Crystal, Case, Functional, Result
isolated system of one neutral carbon atom and one neutral strontium atom, most stable electronic state found, scalar-relativistic r2SCAN, energy of the next electron configuration found above the lowest at 0.125 Å separation 0.82 eV; energy of the next electron configuration found above the lowest at 0.15 Å separation 0.14 eV; energy of the next electron configuration found above the lowest at 0.2 Å separation 0.45 eV; energy of the next electron configuration found above the lowest at 0.25 Å separation 0.69 eV; energy of the next electron configuration found above the lowest at 0.3 Å separation 0.21 eV; energy of the next electron configuration found above the lowest at 0.35 Å separation 0.87 eV
an isolated pair of neutral Ag and Hg atoms, lowest electronic state found, scalar-relativistic r2SCAN, energy of the next electron configuration found above the lowest at 1.2 Å separation 0.40 eV; energy of the next electron configuration found above the lowest at 1.3 Å separation 0.62 eV; energy of the next electron configuration found above the lowest at 1.4 Å separation 0.09 eV; energy of the next electron configuration found above the lowest at 1.5 Å separation 0.60 eV
an isolated pair of neutral Mo and Xe atoms, lowest electronic state found, scalar-relativistic r2SCAN, energy of the next electron configuration found above the lowest at 1.3 Å separation 0.18 eV; energy of the next electron configuration found above the lowest at 1.4 Å separation 0.03 eV; energy of the next electron configuration found above the lowest at 1.5 Å separation 0.48 eV; energy of the next electron configuration found above the lowest at 1.6 Å separation 0.91 eV; energy of the next electron configuration found above the lowest at 1.8 Å separation 0.96 eV; energy of the next electron configuration found above the lowest at 2 Å separation 0.55 eV
an isolated pair of neutral B and Sr atoms, lowest electronic state found, scalar-relativistic r2SCAN, energy of the next electron configuration found above the lowest at 2 Å separation 0.80 eV; energy of the next electron configuration found above the lowest at 2.2 Å separation 0.90 eV